pristine Ir(111), surface Ir atom (bonded to 9 Ir; level with the surface's top heavy atom; one of 16 alike); r2SCAN+rVV10; shortest bond length Ir-Ir 2.68 Å; longest bond length Ir-Ir 2.71 Å